Calculated properties

Compound & Space group & Case & Functional & Result \\
\hline
SiCl$_{4}$ & I$\bar{4}$3m, no. 217 & - & M06-2X & calculated direct gap E$_{g}$,dir 10.33 eV; median photon energy hν for optical transitions 15.27 eV \\
Na$_{3}$Ag$_{3}$As$_{2}$ & R$\bar{3}$m, no. 166 & +3.6% [1$\bar{1}$00] uniaxial strain & HSE06 hybrid DFT & calculated direct gap E$_{g}$,dir 1.068 eV; E(ε) − E(0) 2.170 meV atom⁻¹; σ (uniaxial, tension positive) 0.839 GPa \\
CO2 & P42/mnm & at 1 GPa & DD-r²SCANH & calculated direct gap E$_{g}$,dir 12.31 eV \\
La$_{3}$CuZrS$_{7}$ & P6$_{3}$, no. 173 & -1.2% isotropic strain within the (10$\bar{1}$0) plane & HISS & calculated direct gap E$_{g}$,dir 3.265 eV; direction-averaged hole mass m$_{h}$ (harmonic mean) 1.104 m₀ \\